CdSe (cadmium selenide), (101̄0)-oriented film, approximately 11 Å thick, with S on the outermost Se sites
functional: DFT-PBE
electron affinity: 4.56 eV